Computed values

Task: estimate the RPBE on r2SCAN geometries result for the Fe(Si) defect in trimolybdenum silicide (No. 223) (rich limits set by the pure elements or spontaneous vacancies, ignoring other compounds) (remark: not checked against measurements).
Answer: defect formation energy of dissolved Fe, Mo-rich chemical potentials, bulk Fe reference 0.26 eV and defect formation energy of dissolved Fe, Si-rich chemical potentials, bulk Fe reference 1.49 eV

Task: estimate the r2SCAN+rVV10 result for the etch step (*O)2SiF2 + H(g) → (*O)SiHF2 + *O• (H• breaking the Si-O back bond, from the Si side; once the site has reacted with 1 HF) on OH-functionalized amorphous SiO2 at 4.1 OH/nm² (at a site with one Si that starts bonded to F at 1.57, F at 1.58, O at 1.60 and O at 1.61 Å, whose 1.61 Å bond breaks, 1.45 nm² cell) (remark: one patch of a glass that a learned potential made; one site of one small amorphous model; the saddle may be that of another motion; the surface is metastable, as it has a lower form).
Answer: ΔE_ZPE, adsorbed reactant to TS 0.13 eV and ZPE correction to the transition-state energy relative to the separated reactants 0.18 eV

Task: estimate the result of a mean-field microkinetic model on optB88-vdW//rev-vdW-DF2 (worse than guessing on published processes) for thermal ALD of Ni on Ni(111) from Ni(tmeda)Cl2, then chd (doses: 10 Pa for 2 s then 100 Pa for 10 s, with 5 s purges, chd: 1,3-cyclohexadiene, tmeda: tetramethylethylenediamine) (remark: this model missed its lab check; the model has no sink for the precursor's carbon, so any that stays limits growth; no growth of Ni; that may be false, as this functional puts deposition too far uphill).
Answer: net per-cycle Ni growth at 100 °C 0.00 atoms/nm²

Task: estimate the rev-vdW-DF2 result for the reaction Si2H6* + F* → SiH3SiH2* + HF* on Si/Ti-terminated C54-TiSi2(131) (axes a < b < c) (remark: this method missed its lab check).
Answer: reaction barrier referenced to the separately adsorbed reactants 2.10 eV

Q: What does HSE06 on r2SCAN geometries give for an O atom (bonded to 4 In; 3.83 Å from the defect) at interstitial H (charge +1; as a hydroxyl; nearest metals In at 2.4 Å, In at 2.7 Å, In at 2.8 Å, In at 2.9 Å and In at 3.7 Å) in amorphous In2O3 (remark: such values missed their lab check; a learned potential made the glass)?
A: The C_Q (e²qQ/h) of ¹⁷O is 2.14 MHz.

Q: What does r²SCAN give for Mg on Mo's site in MoN (Pnma)?
A: The Mg Bader charge is 1.71 e, the magnetic moment on the Mg atom is 0 μB, the relaxation volume is -0.8 Å^3, the nearest Mg–N separation is 2.13 Å and the nearest Mg–Mo separation is 2.76 Å.

Task: estimate the harmonic transition-state theory on r2SCAN+rVV10//rev-vdW-DF2 result for the bond-breaking step CH3CH2I* → C2H5* + I* on fluorine-precovered rhodium (111), 9.9 F nm⁻² (1.01 nm² cell) (remark: the same calculation in rev-vdW-DF2 missed its lab check on clean surfaces' barriers; any barrier to entering the layer is left out; the slab's lower magnetic state isn't used).
Answer: log10 of the reactive sticking coefficient at 300 °C, neglecting site blocking by the layer 0.0

Q: What does r²SCAN give for an O atom (bonded to 2 In and 2 Zn at 1.95 to 2.20 Å) in amorphous multicomponent oxide with In, Ga and Zn cations in a mole ratio of 4:1:1 (defect-free, quenched sample 6) (remark: such values missed their lab check; a learned potential made the glass; the sign means little, as η is near 1)?
A: The C_Q (e²qQ/h) of ¹⁷O is 1.89 MHz and the η (EFG) is 0.94.

Q: What does optB88-vdW//rev-vdW-DF2 give for CH3CH(CH3)NCCH3* → CH3C(CH3)NCCH3* + H*, Al/Cu-terminated θ-CuAl2(101) (remark: not checked against measurements)?
A: The ΔE of reaction with adsorbates at infinite separation is 0.79 eV.

Task: estimate the r2SCAN + T-matrix and Boltzmann transport result for Sc on C's site in 4H-SiC (P63mc) (4H polytype, hexagonal (h) C site, charge +3, 2 unpaired electrons, Sc relaxed off the site, like an interstitial beside a vacancy, no free-carrier scattering, 1e20 defects/cm³, averaged over directions) (remark: this method missed its lab check on dopants that give free carriers; the defect's scattering is probably a little low; leaves out scattering by the defect's spin or reorientation).
Answer: lattice thermal conductivity κL at 200 K 232 W/mK, lattice thermal conductivity κL at 400 K 105 W/mK and lattice thermal conductivity κL at 600 K 74.1 W/mK

Task: estimate the r2SCAN+rVV10 on rev-vdW-DF2 geometries result for an ordered monolayer of the phosphonic acid C6H6F9O3P (R-PO(OH)2 → RPO3H* + ½ H2, R = 1H,1H,2H,2H-perfluorohexyl) on bare Cu(100) (3.16 molecules per nm², 1 per cell) (remark: not checked against measurements).
Answer: average reaction energy per adsorbate (uncoated surface and gas as reference, negative = favourable) -2.32 eV and bare-surface work function Φ0 4.66 eV

Q: What does HISS give for a Ge dangling bond (backed by three Ge) with added OH near the interface of SiO2 on Ge(001) (1.0 Å into the Ge from interface 2) (remark: one site in one model; the site was built around H, so may be tight; a lower structure may be missing; its depth differs with its charge; not checked against measurements)?
A: The free-radical OH binding energy (positive for binding), total charge 0 unchanged is 3.63 eV, the binding energy relative to the gas-phase OH radical (positive when bound), Fermi energy at the VBM of Ge is 3.63 eV, the Eb (>0 bound, free OH radical reference) at midgap EF of Ge is 3.36 eV and the binding energy (positive if bound) relative to a free OH radical, Fermi level at the CBM of Ge is 2.90 eV.

Task: estimate the HSE06 result for Al(Hf)–S(O) in monoclinic hafnium dioxide (No. 14) (charge 0, spin 1/2, on the O site with 3 Hf at a mean 2.08 Å, about C1 symmetry, nucleus: Hf with 6 O at 2.04 to 2.24 Å and 1 S at 2.71 Å, 2.71 Å from the atom with the most spin) (remark: this charge is never the stable one; the isotropic part lacks core polarization).
Answer: ¹⁷⁷Hf HFC principal value Aii (lowest in magnitude) 30.5 MHz, ¹⁷⁷Hf A-tensor eigenvalue of intermediate magnitude 31.3 MHz and ¹⁷⁷Hf HFC principal value Aii (greatest in magnitude) 54.3 MHz

Task: estimate the HSE06 result for the Cr(i) defect in fluorite calcium difluoride (remark: a lower state may be missing; a charge may not be stable; a further charge may be stable; this method missed its lab check).
Answer: lowest charge state that is stable -4 e

Q: What does r2SCAN+rVV10 give for a shorted capacitor of polar (Pca21) HfO2 (001) between O-ended RuO2(100) electrodes (8 cation planes thick, rutile RuO2 strained to fit the film, abrupt single-domain model, polarization counted from cubic fluorite, polarized from bottom to top, with one O moved from the film's outermost layer into the electrode at the bottom interface, one per 79 Å², neutral cell, planes counted from the interface that the polarization points away from) (remark: not checked against measurements; an electrode reconstructed)?
A: The average cation charge from Bader analysis in cation layer 1 is 2.63 e, the average cation charge from Bader analysis in cation layer 2 is 2.66 e, the average cation charge from Bader analysis in cation layer 3 is 2.66 e, the average cation charge from Bader analysis in cation layer 4 is 2.66 e, the average cation charge from Bader analysis in cation layer 5 is 2.66 e and the average cation charge from Bader analysis in cation layer 6 is 2.65 e.

Task: estimate the transition-state theory on RPBE with r2SCAN+rVV10's prefactor result for one Fe adatom at the triangular-microfaceted B step of the Au(111) surface (remark: the same calculation in r2SCAN+rVV10 missed its lab check on barriers; the prefactor is assumed, and may be tenfold off; only a scale, as the barrier is under 3 kT).
Answer: Γex per path for step descent at 25 °C 7.7e+11 s⁻¹, Γex per path for step descent at 100 °C 9.9e+11 s⁻¹, Γex per path for step descent at 250 °C 1.3e+12 s⁻¹ and Γex per path for step descent at 400 °C 1.6e+12 s⁻¹

Q: What does r²SCAN give for the bound B–vacancy pair, with the vacancy on the Hf site, in hafnium monocarbide (No. 225) (B next to 4 C, host C displaced off the lattice sites) (remark: not checked against measurements; the lone vacancy reconstructs, with host C displaced off the lattice sites)?
A: The vacancy trapping energy of interstitial boron neglecting zero-point energy (positive when trapping is favorable) is 4.97 eV and the Eb of interstitial B to the vacancy (with ZPE, Eb > 0 for attraction) is 5.00 eV.

Task: estimate the PBEsol on r2SCAN+rVV10 geometries result for a substrate-free ZrO2 film 6 cation layers thick, cut parallel to the (-111) plane of the monoclinic P21/c crystal (with 2 H2O taken up on each face, doped with 1 Si for Zr per 44 Å² cell, dopants in the middle layers) (remark: not checked against measurements).
Answer: Si incorporation energy with uptake of α-cristobalite SiO2 and release of monoclinic ZrO2 1.975 eV per Si

Task: estimate the r²SCAN result for a Ti atom (bonded to 3 N at 1.99 to 2.08 Å, 2 O at 2.17 to 2.27 Å and 1 Cl at 2.45 Å; bonded to the added Cl; in the electrode's outer plane that the polarization points towards) at interstitial Cl (1.5 Å into the orthorhombic Hf0.5Zr0.5O2 from the electrode's outer plane that the polarization points towards) in a stack of orthorhombic Hf0.5Zr0.5O2 slab between the (111) surfaces of two TiN electrodes, with a further 5.6 O atoms per square nanometre (remark: one small model of the interface; the oxide has a head-to-head domain wall; includes a wider rearrangement of the stack; atoms move off their sites).
Answer: titanium net charge from Bader partitioning of the ground-state density 1.65 e

Task: estimate the r²SCAN result for a Ru atom (bonded to 12 Ru at 2.61 to 2.73 Å; 4.2 Å into the electrode from the electrode's outer plane) in a stack of Al2O3 (amorphous) between the (0001) faces of two ruthenium electrodes (remark: one small model of the interface; the stack has a lower, rebuilt form).
Answer: ruthenium net charge from Bader partitioning of the ground-state density -0.01 e

Q: What does PBE0-D3(BJ) on r2SCAN+rVV10 geometries give for the reaction Zn-O + H2 → Zn-H + H-O of one molecule with one Zn-O bond in amorphous phase of ZnSnO3 (at one 1.88 Å bond picked for a low product, with the attacked Zn bonded to 4 O, and the leaving O to 3 Zn at angles of 97° and 101° to the bond) (remark: the same calculation in r2SCAN+rVV10 missed its lab check on reaction energies; a learned potential made the glass; other bonds change too; the search is unsure in glasses with a metal; reducing the cations instead may be far more favourable; the molecule falls apart with no barrier)?
A: The reaction energy relative to the gas-phase molecule and the pristine glass (negative = exothermic) is 0.21 eV.

Q: What does r2SCAN+rVV10 give for a Pca2_1 Hf0.5Zr0.5O2(001) ferroelectric capacitor with RuAl(110) top and bottom electrodes in short circuit (8 cation planes thick, ordered alloy, CsCl-type RuAl strained to fit the film, abrupt single-domain model, polarization counted from cubic fluorite, with 1/2 F added for each outermost cation at its top interface, at the top electrode) (remark: this method missed its lab check; includes any change in the interface's bonding)?
A: The Φn(P away from electrode) − Φn(P toward electrode) is -0.65 eV and the effective screening length λ_eff is -0.049 Å.

Q: What does PBEsol ΔSCF on HSE06 geometries give for a Hf atom (bonded to 7 O at 2.06 to 2.23 Å; bonded to the added O; 2.3 Å into the amorphous HfO2 from the interface) at a Si dangling bond (backed by three Si) with added O (charge -1; 0.1 Å into the amorphous HfO2 from the interface) in a stack of HfO2 layer on the (001) surface of silicon (remark: atoms' shifts narrowly missed their lab check; one small model of the interface; the frozen core made Hf's shifts 21% too large in test molecules)?
A: The EB(Hf 4f, with defect) − EB(Hf 4f, same atom without defect) is -0.25 eV, the initial-state part of the defect-induced Hf 4f BE shift (same atom, with vs. without the defect) is -0.11 eV and the Hf 4f chemical shift due to final-state effects, relative to the same atom in the defect-free system is -0.14 eV.

Task: estimate the transition-state theory on HSE06-D3(BJ)//r2SCAN+rVV10 result for the reaction SiHCl3(g) → SiCl3* + H* (dissociative adsorption; SiCl3 goes to the Ge rest atom and H to the Ge adatom) at an adatom and the nearest rest atom (bare Ge and bare Ge) on clean Ge(111)-2×2 with adatoms (1.66 nm² cell) (remark: r2SCAN+rVV10 missed its lab check on barriers).
Answer: log10 of the reaction rate per free site in s⁻¹ from the gas at 1 Torr and 300 °C 1.1, log10 of the reaction rate per free site in s⁻¹ from the gas at 1 Torr and 400 °C 1.1, log10 of the reaction rate per free site in s⁻¹ from the gas at 1 Torr and 500 °C 1.1, log10 of the rate coefficient in s⁻¹ for crossing the barrier out of the adsorbed state at 300 °C 7.1, log10 of the rate coefficient in s⁻¹ for crossing the barrier out of the adsorbed state at 400 °C 7.8 and log10 of the rate coefficient in s⁻¹ for crossing the barrier out of the adsorbed state at 500 °C 8.3

Q: What does r2SCAN+rVV10 give for a free-standing (-201) film of 6 cation layers cut from β (C2/m) Ga2O3 (indexed on a 12.2 × 3.0 × 5.8 Å cell, 2×1 cell, with 1 × (O replaced by 2 Cl) on each face per 45 Å² cell) (remark: not checked against measurements)?
A: The surface stress σs parallel to the 6.08 Å side of the cell (+ tensile, − compressive) is -3.00 N/m, the surface stress τ transverse to the 6.08 Å unit-cell edge (τ > 0 tensile) is -1.93 N/m and the abs. shear surface stress (along the 6.08 Å cell axis) is 0.09 N/m.

Task: estimate the HSE06 result for the Ba(Zr) defect in hafnium zirconate (No. 2) (an ordered alloy).
Answer: shortest Ba–O bond length, q = +4 2.42 Å, displacement of Ba from the lattice site in charge state +4 0.41 Å, shortest Ba–O bond length, q = 0 2.36 Å, displacement of Ba from the lattice site in charge state 0 0.60 Å, shortest Ba–O bond length, q = -2 2.35 Å and displacement of Ba from the lattice site in charge state -2 0.23 Å

Q: What does HSE06-D3(BJ)//r2SCAN+rVV10 give for the reaction Bi(CH3)3(g) → Bi(CH3)2* + CH3* (dissociative adsorption) at the two atoms of one dimer (bare As and bare As) on clean GaAs(001)-c(4×4)β (the dimer is the middle one of its block, 1.28 nm² cell) (remark: r2SCAN+rVV10 missed its lab check on barriers)?
A: The activation barrier from the adsorbed state is 2.01 eV, the ΔE‡ measured from the infinitely separated reactants is 1.36 eV, the reverse activation barrier Ea(rev) is 2.59 eV and the max(Ej − Ei) over all states i and later states j of the reaction path is 2.01 eV.

Task: estimate the r2SCAN on r2SCAN+rVV10 geometries result for an O atom (in CO; bonded to C) of the adsorbed product of the step CoCp(CO)2 → Co(C5H5)(CO)* + CO* on bare Pt(111) slab (coverage 0.94 per nm²) (remark: not fully relaxed in its magnetic state; the product may have lower forms).
Answer: atoms-in-molecules (AIM) charge on O in the ground state -1.13 e, Bader charge of O with the core hole (hole charge included) -0.73 e and increase in the adsorbate's Bader electron population with the core hole (an overestimate of the charge transfer) 0.92

Task: estimate the rev-vdW-DF2//r2SCAN+rVV10 result for the etch step (*N)2(*NH)Si(NH2) + HCl(g) + H2O(g) → (*N)2(*NH)SiCl + H2O(g) + NH3(g) (HCl replacing NH2, with H2O as the proton's relay) on (0001) surface of β-Si3N4 with 6.0 NH2 nm⁻² and 6.0 NH nm⁻² (1.50 nm² cell) (remark: r2SCAN+rVV10 missed its lab check on barriers; a higher saddle may lie on the way; the saddle covers only a later part of the step).
Answer: intrinsic activation energy (relative to the adsorbed reactant) 1.95 eV and relative energy of the transition state, with the separated reactants as zero 0.30 eV

Task: estimate the HSE06 on r2SCAN geometries result for an In atom (bonded to 6 O; 4.00 Å from the defect) at an O vacancy holding two H (charge 0; as two H on metals; the missing O was bonded to 3 In and 1 Zn; nearest metals In at 2.1 Å, In at 2.1 Å, Zn at 2.3 Å, In at 2.5 Å and Zn at 2.9 Å) in amorphous multicomponent oxide with In, Ga and Zn cations in a mole ratio of 3:1:1 (remark: such values missed their lab check, which had only other elements; a learned potential made the glass).
Answer: nuclear quadrupole interaction constant C_Q(¹¹⁵In) -430 MHz

Q: What does rev-vdW-DF2 give for an ordered monolayer of the amine C8H19N (R-NH2 → RNH2*, R = octyl) on bare (110)-oriented RuO2 surface (5.1 molecules per nm², 2 per cell) (remark: r2SCAN+rVV10's magnetism here may be an artefact; without spin, though the layer may be magnetic)?
A: The number of gauche defects in the tails is 1 per cell, the number of adsorbate–surface bonds averaged over the molecules is 1 per molecule and the avg. bond length, adsorbate N to substrate Ru is 2.21 Å.

Task: estimate the BEEF-vdW on rescaled rev-vdW-DF2 geometries result for Ga in place of one Co atom 3.8 Å below the Co/Si-terminated CoSi2(110) surface (remark: the same calculation in rev-vdW-DF2 missed its lab check on pure metals).
Answer: substitution energy of Ga for Co (Ga referenced to gas-phase GaH3 minus 3/2 H2, Co to ferromagnetic bulk Co) 1.00 eV